Simulation summary

A neutral Mo-on-Al antisite (next to 8 Al, 1 Mo and 3 Ti) in TiMoAl6 (C2/m) (24-atom cell) was studied in GGA-PBEsol, where its density of states within about 0.4 eV of the Fermi level equals 0.456 states/eV per atom.

Within LDA, Mo3N4Ti (P-6m2, no. 187) is found to have a density of states within about 0.4 eV of the Fermi level of 0.441 states/eV per atom.

layered perovskite Sr2MoO4 (I4/mmm) was studied in GGA-PBE, where its density of states within about 0.4 eV of the Fermi level equals 0.365 states/eV per atom.

Within GGA-PBEsol, Al2C4Nb3Ti3 (P3m1, no. 156) is found to have a density of states within about 0.4 eV of the Fermi level of 0.324 states/eV per atom.

A neutral Y self-interstitial (Y(i)) in rock-salt AsY (Fm-3m, no. 225) (32-atom simulation cell) was studied in GGA-PBE, where its density of states within about 0.4 eV of the Fermi level equals 0.213 states/eV per atom.

A neutral vacancy on the vanadium sublattice (v(V)) in N3NbTaV (P3m1, no. 156) (24-atom simulation cell) was studied in LAK, where its density of states within about 0.4 eV of the Fermi level equals 0.284 states/eV per atom, its spin polarisation near the Fermi level equals 48.94 %, its net spin moment of the cell equals 1.455 μB and its largest spin moment on one atom equals 0.616 μB.

Within LDA, CSi5 (P3m1, no. 156) is found to have a density of states within about 0.4 eV of the Fermi level of 0.136 states/eV per atom.

Within GGA-PBEsol, a neutral Pt-on-Pd antisite (Pt(Pd)) in GePdPt3Si3 (Pm, no. 6) (32-atom simulation cell) is found to have a density of states within about 0.4 eV of the Fermi level of 0.252 states/eV per atom.

Within LAK, a neutral Si-on-W antisite in TaW2Si6 (Fmmm) (27-atom cell) is found to have a density of states within about 0.4 eV of the Fermi level of 0.238 states/eV per atom.

Within PBE+D3(BJ), a Se dopant on an As site (Se(As)) (site 2 of 2) in As2Ga3N (P3m1, no. 156) (1/8 substitution) is found to have a density of states within about 0.4 eV of the Fermi level of 0.096 states/eV per atom.

Within GGA-PBE, V3Mn3Ga2N2 (P-4m2) is found to have a density of states within about 0.4 eV of the Fermi level of 0.913 states/eV per atom, a spin polarisation near the Fermi level of -11.24 % and a largest spin moment on one atom of 1.866 μB.

CGe3Si2 (P3m1, no. 156) was studied in r²SCAN, where its density of states within about 0.4 eV of the Fermi level equals 0.079 states/eV per atom.

Within r²SCAN, D019 Al3Y (P6_3/mmc, no. 194) is found to have a density of states within about 0.4 eV of the Fermi level of 0.314 states/eV per atom.

A neutral Ge-on-Pd antisite (Ge(Pd)) (site 5 of 5) in GePd5PtSi2 (P1, no. 1) (27-atom simulation cell) was studied in r2SCAN+rVV10, where its density of states within about 0.4 eV of the Fermi level equals 0.242 states/eV per atom.

In2GaSb3 (P3m1) was studied in r²SCAN, where its density of states within about 0.4 eV of the Fermi level equals 0.055 states/eV per atom.

Within LDA, a sheet of ZrTaSnSe4S2 is found to have a density of states within about 0.4 eV of the Fermi level of 0.286 states/eV per atom.

Within GGA-PBE, an Al dopant on a Sn site (Al(Sn)) (site 2 of 2) in Mg3Pd3Sn2 (Pmm2, no. 25) (12.5% Al-doped) is found to have a density of states within about 0.4 eV of the Fermi level of 0.305 states/eV per atom.

Within PBE+SOC, GePd2Si (Pmn2_1, no. 31) is found to have a density of states within about 0.4 eV of the Fermi level of 0.286 states/eV per atom.

Within GGA-PBE, a neutral Li self-interstitial (Li(i)) in Ga8LiNa (C2/m, no. 12) (30-atom simulation cell) is found to have a density of states within about 0.4 eV of the Fermi level of 0.209 states/eV per atom.

Si2CGe (R3m) was studied in LDA, where its density of states within about 0.4 eV of the Fermi level equals 0.262 states/eV per atom.

Within GGA-PBE, Si substituting for Sb (next to 3 Ge and 1 Hg) in HgGeSb2 (R3m) (25% Si) is found to have a density of states within about 0.4 eV of the Fermi level of 0.331 states/eV per atom.

A neutral Ga self-interstitial (Ga(i)) in GaInNSb (R3m, no. 160) (28-atom simulation cell) was studied in GGA-PBE, where its density of states within about 0.4 eV of the Fermi level equals 0.278 states/eV per atom.

InWO3 (Pm-3m) was studied in LDA (remark: doubtful), where its density of states within about 0.4 eV of the Fermi level equals 0.241 states/eV per atom.

Within GGA-PBEsol, AsAu5 (R32, no. 155) is found to have a density of states within about 0.4 eV of the Fermi level of 0.353 states/eV per atom.

Within GGA-PBE, an Al dopant on a Sn site (Al(Sn)) (site 1 of 3) in Si3Sn (Cm, no. 8) (16.7% Al-doped) is found to have a density of states within about 0.4 eV of the Fermi level of 0.130 states/eV per atom.

A neutral vacancy on the Ge sublattice (V(Ge)) (4-fold site) in C3Ge2Si4Sn (P3m1, no. 156) (30-atom simulation cell) was studied in GFN1-xTB (tight binding), where its density of states within about 0.4 eV of the Fermi level equals 0.171 states/eV per atom.

Within GGA-PBEsol, CHf3N2 (P-3m1, no. 164) (+0.8% biaxial strain in the (0001) plane ({111} of the parent cubic lattice)) is found to have a density of states within about 0.4 eV of the Fermi level of 0.281 states/eV per atom.

Within GGA-PBEsol, Ge3LaNb (P6_3/mmc, no. 194) is found to have a density of states within about 0.4 eV of the Fermi level of 0.406 states/eV per atom, a shear modulus (Hill average) of 66.31 GPa, a Young's modulus (Hill average) of 164.2 GPa, an elastic constant C11 of 193.2 GPa, an elastic constant C12 of 62.52 GPa and an elastic constant C13 of 60.52 GPa.

A freestanding sheet of BiMoN3 was studied in GGA-PBEsol, where its density of states within about 0.4 eV of the Fermi level equals 0.175 states/eV per atom.

A neutral vacancy on the Hf sublattice (V(Hf)) (next to 5 C and 1 N) in C2Hf3N (I4/mmm, no. 139) (30-atom simulation cell) was studied in optB88-vdW, where its density of states within about 0.4 eV of the Fermi level equals 0.235 states/eV per atom.

Within revPBE, B20 AlPt (remark: doubtful) is found to have a density of states within about 0.4 eV of the Fermi level of 0.163 states/eV per atom.

Pd2PtCo3O6 (C2/m) was studied in GGA-PBE, where its density of states within about 0.4 eV of the Fermi level equals 0.257 states/eV per atom.